Computed values

1. monoclinic In2Ga3AlSbAs5 (Cm, #8), substitutional cadmium on the indium site (next to 2 As and 2 Sb), 1 in every 6 substituted: DFT (PBEsol) (remark: doubtful) substitution energy 0.17 eV
2. face-centered cubic palladium, substitutional copper atom, 1 in every 27 substituted: optB86b-vdW (remark: doubtful: it includes the strain energy of another functional's geometry) substitution energy -0.29 eV
3. monoclinic Zr8C3N5 (Cm, #8), substitutional boron on the carbon site (site 2 of 3), 1 in every 9 substituted: r2SCAN meta-GGA substitution energy 1.00 eV
4. HgZnS2 (Cm), Se substituting for S (site 3 of 6), 1 in 18: MACE-MPA-0+D3(BJ) (machine-learned potential) substitution energy 0.13 eV
5. sphalerite-type cadmium telluride, substitutional manganese on the cadmium site, 1 in every 16 substituted: SevenNet-l3i5 (machine-learned potential) substitution energy 0.65 eV
6. ScGa2AlN4 (P-42m), Pb substituting for Ga, 1 in 8: PET-OMat-S+D3(BJ) (machine-learned potential) substitution energy 3.15 eV
7. rhombohedral LiPd4AgAl2 (R-3m, #166), substitutional copper on the silver site, 1 in every 4 substituted: DFT (PBE) (remark: doubtful: it includes the strain energy of another functional's geometry) substitution energy -0.40 eV
8. trigonal Ga2AlAs2Sb (P3m1, #156), substitutional tin on the aluminum site, 1 in every 4 substituted: SCAN (remark: doubtful: it includes the strain energy of another functional's geometry) substitution energy 1.51 eV
9. cubic In4AsP3 (P-43m, #215), substitutional tin on the phosphorus site, 1 in every 12 substituted: vdW-DF-cx (remark: doubtful: it includes the strain energy of another functional's geometry) substitution energy 1.42 eV
10. trigonal Pt2Ge (P31m, #157), substitutional aluminum on the germanium site (site 2 of 2), 1 in every 9 substituted: WC (remark: doubtful: it includes the strain energy of another functional's geometry) substitution energy -1.23 eV
11. rhombohedral Zn2SeTe (R3m, #160), substitutional antimony on the zinc site (next to 1 Se and 3 Te), 1 in every 14 substituted: PET-OMat-S (machine-learned potential) substitution energy 2.41 eV
12. tetragonal Pd5InP (P4/mmm, #123), substitutional sulfur on the phosphorus site, 1 in every 4 substituted: DFT (PBEsol) substitution energy 1.30 eV
13. γ-Si3N4 (Fd-3m), Al substituting for Si (4-fold site), 1 in 12: PET-OMat-S (machine-learned potential) substitution energy 0.89 eV
14. orthorhombic W2MoVS8 (Pmm2, #25), substitutional antimony on the tungsten site (site 1 of 2), 1 in every 4 substituted: DFT-LDA substitution energy 5.86 eV
15. wurtzite zinc telluride, substitutional iodine on the tellurium site, 1 in every 18 substituted: r2SCAN meta-GGA (remark: doubtful: it includes the strain energy of another functional's geometry) substitution energy 1.46 eV
16. Al4Te2SeS, As substituting for S in a sheet, 1 in 4: DFT-LDA (remark: doubtful: it includes the strain energy of another functional's geometry) substitution energy 2.02 eV
17. monoclinic GaAl3As4 (P2/m, #10), substitutional lead on the aluminum site (site 3 of 3), 1 in every 12 substituted: DFT (PBE) substitution energy 1.35 eV
18. tetragonal HfO2 (hafnium oxide) (P42/nmc, #137), substitutional niobium on the hafnium site, 1 in every 8 substituted: MACE-MPA-0 (machine-learned potential) substitution energy 2.83 eV
19. LaRuSi (P4/nmm), Al substituting for Si, 1 in 8: PET-MAD-S 1.6 (machine-learned potential) substitution energy 0.75 eV
20. trigonal SnNbS4 (P3m1, #156), substitutional aluminum on the niobium site, 1 in every 4 substituted: PET-OMat-S (machine-learned potential) (remark: doubtful: it includes the strain energy of another functional's geometry) substitution energy 0.33 eV
21. cubic CsRb3H4 (Pm-3m, #221), substitutional sodium on the cesium site, 1 in every 4 substituted: DFT-LDA (remark: doubtful: it includes the strain energy of another functional's geometry) substitution energy 0.20 eV
22. Ge3Si3N8 (Imm2), Al substituting for Ge (4-fold site), 1 in 6: r2SCAN meta-GGA substitution energy -0.94 eV
23. orthorhombic Co3NiSi8 (Pmmm, #47), substitutional germanium on the silicon site (next to 4 Co), 1 in every 16 substituted: DFT (PBE) substitution energy 0.73 eV
24. LiH (R-3m), Zn substituting for Li, under -2.4% of biaxial strain in the (111) plane, 1 in 16: DFT (PBEsol) substitution energy 2.58 eV
25. ilmenite-type manganese titanate, substitutional antimony on the titanium site, 1 in every 8 substituted: DFT (PBE) substitution energy 6.28 eV
26. trigonal NbTiAl10 (P312, #149), substitutional zinc on the aluminum site (site 2 of 5), 1 in every 30 substituted: DFT (PBEsol) substitution energy 0.51 eV
27. orthorhombic CuGaSSe (I212121, #24), substitutional mercury on the gallium site, 1 in every 8 substituted: DFT (PBE) substitution energy 1.48 eV
28. cubic HgTe (mercury telluride) (F-43m, #216), substitutional selenium on the tellurium site, 1 in every 16 substituted: rev-vdW-DF2 substitution energy 0.13 eV
29. KAuF4 (I4/mcm), Cl substituting for F, 1 in 16: SevenNet-0 (machine-learned potential) substitution energy 1.41 eV
30. InBTeF4 (F-43m), As substituting for Te, 1 in 4: PET-MAD-S 1.6 (machine-learned potential) substitution energy 1.53 eV
31. KCdSb (P4/nmm), S substituting for Sb, 1 in 8: r2SCAN meta-GGA substitution energy -0.44 eV
32. trigonal TiPb2S6 (P-3m1, #164), substitutional gallium on the lead site, 1 in every 8 substituted: PBE+D3(BJ) substitution energy -0.84 eV